Calculated properties

Task: estimate the r2SCAN+D3(BJ)-ATM result for a neutral Nb vacancy (Vac(Nb)) (site 2 of 2) in TaNb2VN4 (space group P3m1, #156) (32-atom cell).
Answer: DOS within ~0.4 eV of EF 0.232 states/eV per atom

Task: estimate the r2SCAN+rVV10 result for a P-on-Te substitution (PTe) (site 2 of 7) in HfPd3Te7Se (space group P3m1, #156) (1 in 21).
Answer: DOS within ~0.4 eV of EF 0.413 states/eV per atom

Q: What does DFT (PBEsol) give for PtSeTe (space group P21/m, #11)?
A: The DOS within ~0.4 eV of EF is 0.355 states/eV per atom.

Q: What does HSE06 hybrid DFT give for a Cu-on-Au substitution (CuAu) in La2AuGe (space group P4/mmm, #123) (1 in 8)?
A: The DOS within ~0.4 eV of EF is 0.654 states/eV per atom.

Q: What does HSE06 hybrid DFT give for Ni substituting for Sn in CoSn2 (space group I4/mcm) (25% Ni)?
A: The DOS within ~0.4 eV of EF is 0.354 states/eV per atom.

Task: estimate the r2SCAN+SOC result for a Nb-on-Hf substitution (NbHf) (site 1 of 5) in ordered Hf3In0.75Ga0.25 (space group P4/mmm, #123) (1 in 24).
Answer: DOS within ~0.4 eV of EF 0.807 states/eV per atom

Task: estimate the WC result for Mg4Rh2PtAu (space group R-3m, #166).
Answer: DOS within ~0.4 eV of EF 0.273 states/eV per atom

Task: estimate the r2SCAN meta-GGA result for HfRhAl (space group Pnma, #62).
Answer: DOS within ~0.4 eV of EF 0.461 states/eV per atom

Q: What does DFT (PBEsol) give for a Cu-on-Pd substitution (CuPd) in Zr2PtPdAl2 (space group P-6m2, #187) (1 in 6)?
A: The DOS within ~0.4 eV of EF is 0.607 states/eV per atom.

Q: What does r2SCAN+rVV10 give for a neutral Co vacancy (VCo) in Rh9Co2Zn (space group P4/mmm, #123) (48-atom cell)?
A: The DOS within ~0.4 eV of EF is 1.060 states/eV per atom, the electron spin polarization in an energy window around EF is -23.61 %, the total spin moment per cell is 29.05 Bohr magnetons and the largest local magnetic moment (spin contribution) is 2.278 Bohr magnetons.

Q: What does mBEEF give for a Ta-on-Zr substitution (TaZr) in HfZr2TiSi8 (space group Amm2, #38) (25% Ta)?
A: The DOS within ~0.4 eV of EF is 0.307 states/eV per atom.

Q: What does DFT-LDA give for Co3Ag (space group Pmmn, #59)?
A: The DOS within ~0.4 eV of EF is 1.247 states/eV per atom, the electron spin polarization in an energy window around EF is -72.88 % and the largest local magnetic moment (spin contribution) is 1.664 Bohr magnetons.

Task: estimate the HSE06 hybrid DFT result for Cu3Au-type Ni3Sn.
Answer: DOS within ~0.4 eV of EF 0.526 states/eV per atom

Q: What does MS0 give for a two-dimensional crystal of InSb2Te4?
A: The DOS within ~0.4 eV of EF is 0.373 states/eV per atom.

Task: estimate the r2SCAN meta-GGA result for a neutral Se vacancy (VSe) (next to 3 In and 1 Sb) in AgIn4SbSe8 (space group R3m, #160) (28-atom cell).
Answer: DOS within ~0.4 eV of EF 0.047 states/eV per atom

Task: estimate the DFT (PBEsol) result for ZrTa3W8 (space group P3m1, #156).
Answer: DOS within ~0.4 eV of EF 0.744 states/eV per atom, shear modulus (VRH average) 83.32 GPa, Hill Young's modulus EH 225.6 GPa, highest zone-center phonon frequency of the computed cell 278.5 cm⁻¹, energy relative to the composition-weighted average of TaW2 and ZrW2 in their P63/mmc forms -1.893 meV per atom and Poisson's ratio (Hill) 0.354